LAK predicts that Mo2 Ru1 Te4 (P-1) (remark: doubtful: it includes the strain energy of another functional's geometry) has an E$_f$ of -0.33 eV atom⁻¹.
r²SCAN+SOC predicts that In1 La8 Mg2 (C2/m) (remark: doubtful: it includes the strain energy of another functional's geometry) has an E$_f$ of -0.17 eV atom⁻¹.
In experiments on Cu3 Sn1 (ε), the formation enthalpy is -31 kJ/mol (298 K). LDA gives Cu3 Sn1 (P6$_3$/mmc) (remark: doubtful: it includes the strain energy of another functional's geometry) an E$_f$ of 0.02 eV atom⁻¹.
PET-OMat-S (machine-learned potential) gives Fe1 H6 Mg1 Rb2 (P-3m1) an E$_f$ of -0.25 eV atom⁻¹.
rev-vdW-DF2 predicts that Al1 C1 Ga1 Ti6 (F-43m) (remark: doubtful: it includes the strain energy of another functional's geometry) has an E$_f$ of -0.45 eV atom⁻¹.
GAM predicts that In2 Mn1 O8 Te1 (Cmmm) (remark: doubtful: it includes the strain energy of another functional's geometry) has an E$_f$ of -1.15 eV atom⁻¹.
rVV10 gives Au1 In1 Ni2 Sb1 (P3m1) (remark: doubtful: it includes the strain energy of another functional's geometry) an E$_f$ of -0.08 eV atom⁻¹.
PET-MAD-S 1.6+D3(BJ) (machine-learned potential) gives a two-dimensional crystal of Pd1 Pt3 S8 (R-3m) (1 ML) an E$_f$ of -0.38 eV atom⁻¹.
PBEsol gives Fe1 Ni2 Rh1 (P4/mmm) an E$_f$ of -0.05 eV atom⁻¹.
LDA gives Ga2 Sn1 Te1 (I-42d) (remark: doubtful: it includes the strain energy of another functional's geometry) an E$_f$ of -0.13 eV atom⁻¹.
r2SCAN gives Au4 Cu5 Ni1 (P4/mmm) an E$_f$ of -0.02 eV atom⁻¹.
BEEF-vdW predicts that ordered GaP$_{0.6}$As$_{0.4}$ (Cm) (remark: doubtful: it includes the strain energy of another functional's geometry) has an E$_f$ of -0.39 eV atom⁻¹.
HSE06 predicts that In2SnSiO6 (P31m) has an E$_f$ of -1.77 eV atom⁻¹.
PET-OMat-S (machine-learned potential) gives Cd3 Hg2 S2 Te3 (R3m) an E$_f$ of -0.34 eV atom⁻¹.
vdW-DF-cx predicts that In2 S3 Sb2 Te3 (R3m) (remark: doubtful: it includes the strain energy of another functional's geometry) has an E$_f$ of -0.34 eV atom⁻¹.
PBEsol predicts that Co1 Fe1 Ge2 Sc4 Si2 (Cm) has an E$_f$ of -0.88 eV atom⁻¹.